Computed values

| Formula | Case | Functional | Remark | C 1s binding energy shift relative to C bonded to 3 H and C in gas-phase Hacac (1.50 Å from its heavy neighbor) [eV] |
|---|---|---|---|---|
| amorphous SiO2 with 4.1 Si-CH3 per nm² | C atom (in C5H8O2; bonded to 3 H and C; one of 2 alike) of reacted acetylacetone (enol) (turned into C6H11O2 (with CH3 from the slab, on Si)), coverage 0.69 per nm² | PBEsol ΔSCF on r2SCAN+rVV10 geometries | not checked against measurements; one small patch, and a learned potential made the glass; other products may be lower | -1.07 |